First-principles data

We ran DFT (PBEsol) on the NiAgIn$_2$ (010) surface [Imm2, no. 44] (film thickness 8.6 Å) (remark: doubtful: the cells may differ in a second way, such as a distortion that only some of them made, so their differences needn't come from the stated change) and found that its density of states within about 0.2 eV of the Fermi energy is 0.499 states/eV per atom.
When ordered Ga$_{0.5}$Al$_{0.5}$As [P-3m1, no. 164] is calculated with SCAN+rVV10, the density of states within about 0.2 eV of the Fermi energy is 0.345 states/eV per atom and the average electron speed at the Fermi level is 7.270 10⁵ m/s.
When the Ba$_2$Pt$_2$Al (10-10) surface [R-3m, no. 166] (film thickness 3.8 Å) is calculated with DFT (PBEsol) (remark: doubtful: the cells may differ in a second way, such as a distortion that only some of them made, so their differences needn't come from the stated change), the density of states within about 0.2 eV of the Fermi energy is 0.573 states/eV per atom.
We ran r2SCAN+SOC on TaH$_2$ [Fm-3m, no. 225] and found that its density of states within about 0.2 eV of the Fermi energy is 0.355 states/eV per atom and its average electron speed at the Fermi level is 5.293 10⁵ m/s.
We ran DFT (PBEsol) on the (001) surface of Zr4Ag [I4/mmm] (10.6 Å film) and found that its density of states within about 0.2 eV of the Fermi energy is 1.125 states/eV per atom.
We ran r2SCAN+SOC on the La$_5$PtZn$_4$ (110) surface [P4/mmm, no. 123] (film thickness 10.5 Å) and found that its density of states within about 0.2 eV of the Fermi energy is 0.794 states/eV per atom.
We ran HISS on ScTi$_2$Ru$_3$ [P4/mmm, no. 123] and found that its density of states within about 0.2 eV of the Fermi energy is 0.277 states/eV per atom.
When Y$_4$AgIn [P4/mmm, no. 123] is calculated with HSE06 hybrid DFT, the density of states within about 0.2 eV of the Fermi energy is 1.020 states/eV per atom.
When the (010) surface of RbO3 [P21/c] (14.1 Å film) is calculated with r2SCAN meta-GGA, the density of states within about 0.2 eV of the Fermi energy is 0.670 states/eV per atom.
When the Ta$_5$Nb$_2$ (001) surface [I4/mmm, no. 139] (film thickness 11.5 Å) is calculated with DFT (PBEsol), the density of states within about 0.2 eV of the Fermi energy is 1.224 states/eV per atom.
We ran r2SCAN meta-GGA on the Pt$_2$CuZn (100) surface [I4/mmm, no. 139] (film thickness 7.9 Å) and found that its density of states within about 0.2 eV of the Fermi energy is 0.437 states/eV per atom.
When the TiVMoCo (110) surface [F-43m, no. 216] (film thickness 4.2 Å) is calculated with DFT (PBEsol), the density of states within about 0.2 eV of the Fermi energy is 1.022 states/eV per atom.
We ran r2SCAN meta-GGA on the Ru$_3$Ni (11-20) surface [P-6m2, no. 187] (film thickness 6.7 Å) and found that its density of states within about 0.2 eV of the Fermi energy is 1.352 states/eV per atom.
We ran r2SCAN meta-GGA on MnFe$_2$CoNi$_2$ [P4mm, no. 99] and found that its density of states within about 0.2 eV of the Fermi energy is 0.661 states/eV per atom, its spin polarization P close to the Fermi level is -34.89 % and its largest atomic spin magnetic moment is 3.137 Bohr magnetons.
When a 2D slab of NiTa$_2$S$_6$ [C2/m, no. 12] (2L) is calculated with rVV10, the density of states within about 0.2 eV of the Fermi energy is 0.166 states/eV per atom.
When MgPt$_2$In [I4/mmm, no. 139] is calculated with r2SCAN+rVV10, the density of states within about 0.2 eV of the Fermi energy is 0.231 states/eV per atom and the average electron speed at the Fermi level is 10.63 10⁵ m/s.